Relaxed structures from a DFT study of these cases:
- the reaction C4H9S* → C4H9* + S* at a full inhibitor layer of butanethiol (bound by BuSH → C4H9S* + ½ H2; 5.6 per nm²) on bare Cu(110)
- the reaction C4H9S* → C4H8 + SH* at a full inhibitor layer of butanethiol (bound by BuSH → C4H9S* + ½ H2; 5.6 per nm²) on bare Cu(110)

They can include metastable forms and reference structures, such as a clean host or a free molecule. Learned potentials proposed many of the starting structures, and made any amorphous part.

A slab (C24Cu72H54S6), relaxed in r2SCAN+rVV10 with the first 24 atoms held:
156
Lattice="10.07 0 0 0 10.6809 0 0 0 30" pbc="T T F"
Cu 1.259 1.78 6
Cu 3.776 1.78 6
Cu 6.294 1.78 6
Cu 8.811 1.78 6
Cu 1.259 5.34 6
Cu 3.776 5.34 6
Cu 6.294 5.34 6
Cu 8.811 5.34 6
Cu 1.259 8.901 6
Cu 3.776 8.901 6
Cu 6.294 8.901 6
Cu 8.811 8.901 6
Cu 0 0 7.259
Cu 2.518 0 7.259
Cu 5.035 0 7.259
Cu 7.552 0 7.259
Cu 0 3.56 7.259
Cu 2.518 3.56 7.259
Cu 5.035 3.56 7.259
Cu 7.552 3.56 7.259
Cu 0 7.121 7.259
Cu 2.518 7.121 7.259
Cu 5.035 7.121 7.259
Cu 7.552 7.121 7.259
Cu 1.256 1.773 8.499
Cu 3.781 1.771 8.484
Cu 6.291 1.773 8.499
Cu 8.816 1.772 8.484
Cu 1.269 5.345 8.484
Cu 6.303 5.345 8.484
Cu 3.769 5.351 8.499
Cu 8.805 5.35 8.499
Cu 1.252 8.904 8.52
Cu 3.781 8.898 8.495
Cu 6.287 8.903 8.519
Cu 8.816 8.898 8.494
Cu 0.003 3.553 9.748
Cu 5.038 3.553 9.749
Cu 2.523 3.562 9.784
Cu 7.558 3.562 9.784
Cu 0.005 7.136 9.784
Cu 2.511 7.13 9.791
Cu 5.04 7.136 9.785
Cu 7.546 7.129 9.79
Cu 0 10.67 9.819
Cu 2.515 10.667 9.756
Cu 5.035 10.67 9.819
Cu 7.549 10.668 9.756
Cu 1.283 1.786 11.02
Cu 3.758 1.789 10.969
Cu 6.318 1.785 11.021
Cu 8.793 1.789 10.969
Cu 1.223 5.319 10.971
Cu 3.832 5.338 11.006
Cu 6.258 5.32 10.972
Cu 8.867 5.337 11.004
Cu 3.749 8.884 11.025
Cu 8.784 8.883 11.024
Cu 1.272 8.916 11.099
Cu 6.307 8.916 11.096
Cu 2.544 0.035 12.164
Cu 7.578 0.033 12.164
Cu 0.027 3.507 12.228
Cu 5.062 3.507 12.229
Cu 2.544 3.641 12.293
Cu 7.578 3.643 12.295
Cu 2.552 6.993 12.254
Cu 7.586 6.992 12.253
Cu 0.035 7.14 12.274
Cu 5.071 7.143 12.275
Cu 0.009 0.049 12.393
Cu 5.045 0.046 12.394
S 4.49 1.917 13.706
S 9.52 1.918 13.705
S 0.104 8.844 13.749
S 2.272 5.34 13.782
S 7.308 5.342 13.783
S 5.139 8.843 13.755
H 2.435 8.429 14.323
H 7.47 8.426 14.326
H 4.554 4.955 14.522
H 9.589 4.955 14.523
H 1.594 1.591 14.785
H 6.634 1.591 14.787
C 1.587 8.877 14.848
C 6.623 8.875 14.851
C 3.663 5.38 14.99
C 8.699 5.382 14.991
H 1.833 9.93 15.02
H 6.87 9.928 15.023
C 0.628 1.975 15.127
C 5.667 1.975 15.128
H 3.869 6.435 15.187
H 8.906 6.437 15.186
H 0.767 3.03 15.374
H 5.806 3.03 15.374
H 1.108 7.1 15.942
H 6.141 7.1 15.946
H 4.924 0.159 16.003
H 9.955 0.158 16.001
H 3.136 3.579 16.027
H 8.171 3.583 16.031
C 1.31 8.157 16.155
C 6.346 8.157 16.159
C 0.085 1.192 16.307
C 5.124 1.193 16.308
C 3.285 4.64 16.26
C 8.321 4.644 16.262
H 4.156 1.613 16.604
H 9.187 1.613 16.603
H 2.321 5.017 16.62
H 7.357 5.022 16.622
H 0.399 8.566 16.607
H 5.436 8.567 16.612
H 8.402 7.848 16.698
H 3.368 7.855 16.694
H 0.257 4.421 17.012
H 5.29 4.414 17.011
C 2.464 8.272 17.147
H 2.006 0.804 17.189
H 7.045 0.806 17.191
C 7.5 8.27 17.151
H 2.682 9.331 17.333
H 7.722 9.327 17.335
C 4.325 4.791 17.366
C 9.362 4.797 17.367
C 1.036 1.211 17.499
C 6.075 1.212 17.5
H 4.475 5.856 17.579
H 9.511 5.862 17.58
H 1.224 2.248 17.799
H 6.262 2.25 17.801
H 1.958 6.507 18.3
H 6.986 6.508 18.306
H 0.295 10.063 18.393
H 5.336 10.064 18.394
H 3.773 2.997 18.45
H 8.815 3.001 18.452
C 2.17 7.567 18.464
C 7.204 7.566 18.469
C 3.923 4.062 18.641
C 8.963 4.067 18.643
C 0.495 0.417 18.681
C 5.535 0.418 18.682
H 4.594 0.843 19.043
H 9.626 0.844 19.042
H 2.986 4.459 19.041
H 8.024 4.461 19.042
H 1.297 8.002 18.958
H 6.335 8.007 18.964
H 3.012 7.635 19.156
H 8.049 7.63 19.158
H 4.684 4.158 19.419
H 9.724 4.166 19.42
H 1.198 0.402 19.516
H 6.238 0.404 19.517

A slab (C20Cu72H46S6), relaxed in r2SCAN+rVV10 with the first 24 atoms held:
144
Lattice="10.07 0 0 0 10.6809 0 0 0 30" pbc="T T F"
Cu 1.259 1.78 6
Cu 3.776 1.78 6
Cu 6.294 1.78 6
Cu 8.811 1.78 6
Cu 1.259 5.34 6
Cu 3.776 5.34 6
Cu 6.294 5.34 6
Cu 8.811 5.34 6
Cu 1.259 8.901 6
Cu 3.776 8.901 6
Cu 6.294 8.901 6
Cu 8.811 8.901 6
Cu 0 0 7.259
Cu 2.518 0 7.259
Cu 5.035 0 7.259
Cu 7.552 0 7.259
Cu 0 3.56 7.259
Cu 2.518 3.56 7.259
Cu 5.035 3.56 7.259
Cu 7.552 3.56 7.259
Cu 0 7.121 7.259
Cu 2.518 7.121 7.259
Cu 5.035 7.121 7.259
Cu 7.552 7.121 7.259
Cu 1.252 1.784 8.504
Cu 3.788 1.774 8.491
Cu 6.288 1.782 8.515
Cu 8.815 1.774 8.491
Cu 1.259 5.339 8.492
Cu 3.776 5.344 8.477
Cu 6.295 5.334 8.49
Cu 8.803 5.337 8.508
Cu 1.264 8.9 8.481
Cu 3.776 8.905 8.499
Cu 6.302 8.903 8.49
Cu 8.804 8.908 8.502
Cu 10.065 7.116 9.743
Cu 0 0.008 9.787
Cu 5.048 0.006 9.81
Cu 5.035 3.547 9.796
Cu 2.516 3.558 9.758
Cu 7.557 3.556 9.783
Cu 10.062 3.56 9.779
Cu 2.517 7.126 9.805
Cu 5.043 7.121 9.752
Cu 7.556 7.118 9.802
Cu 2.526 10.679 9.762
Cu 7.533 10.678 9.785
Cu 3.763 5.344 10.931
Cu 1.302 1.767 11.022
Cu 3.745 1.769 11.005
Cu 8.754 1.752 10.993
Cu 1.254 5.344 11.044
Cu 6.295 5.331 10.975
Cu 8.843 5.362 11.047
Cu 1.239 8.91 10.956
Cu 3.816 8.892 11.021
Cu 6.258 8.851 11.009
Cu 8.833 8.907 11.019
Cu 6.308 1.828 11.091
Cu 0.035 3.473 12.232
Cu 2.516 3.612 12.207
Cu 5.026 7.039 12.241
Cu 0.036 7.152 12.158
Cu 2.539 10.592 12.233
Cu 5.052 0.05 12.308
Cu 0.017 0.063 12.304
Cu 4.995 3.6 12.349
Cu 7.577 3.627 12.261
Cu 7.556 10.594 12.254
Cu 7.585 7.136 12.376
Cu 2.511 7.188 12.406
S 3.912 5.526 13.577
S 9.825 1.809 13.74
S 1.903 9.003 13.72
S 6.962 8.963 13.71
S 4.839 1.775 13.76
S 7.868 5.26 13.8
H 9.178 5.174 14.121
H 7.101 1.443 14.592
H 2.019 1.486 14.576
H 9.105 8.542 14.761
H 4.034 8.755 14.843
C 6.171 1.805 15.037
C 1.097 1.89 15.003
H 5.713 5.419 15.149
C 8.154 8.942 15.125
H 1.264 2.951 15.21
C 3.05 9.111 15.165
H 6.323 2.856 15.303
C 4.651 5.633 15.275
H 8.32 9.986 15.405
H 3.147 10.174 15.402
H 4.556 6.673 15.592
H 4 3.668 15.858
H 7.411 7.105 15.941
H 5.639 10.616 15.94
H 0.535 0.089 16.021
H 2.373 7.278 16.052
C 5.763 0.981 16.245
C 0.674 1.151 16.258
C 4.03 4.68 16.278
C 7.603 8.129 16.281
C 2.503 8.328 16.343
H 2.991 4.965 16.483
H 4.779 1.32 16.592
H 9.767 1.529 16.579
H 6.635 8.543 16.587
H 1.501 8.7 16.586
H 7.735 0.701 17.06
H 2.647 0.925 17.087
H 9.512 7.682 17.162
H 5.871 4.372 17.336
H 4.396 8.06 17.341
C 6.761 1.074 17.395
C 1.669 1.308 17.4
C 8.55 8.101 17.478
H 1.814 2.375 17.604
C 4.847 4.688 17.57
C 3.389 8.421 17.582
H 6.913 2.127 17.66
H 8.754 9.127 17.808
H 4.93 5.716 17.94
H 3.506 9.473 17.866
H 4.204 2.759 18.32
H 7.811 6.25 18.33
H 6.16 9.919 18.379
H 2.7 6.574 18.484
H 1.065 10.209 18.479
C 6.306 0.293 18.621
C 7.989 7.284 18.635
C 1.213 0.595 18.665
C 4.269 3.795 18.658
C 2.821 7.627 18.751
H 3.261 4.114 18.937
H 5.356 0.677 19
H 0.261 1.001 19.017
H 7.035 7.694 18.978
H 1.837 8.006 19.039
H 7.037 0.351 19.431
H 1.94 0.697 19.473
H 8.671 7.27 19.487
H 4.886 3.815 19.559
H 3.469 7.678 19.628
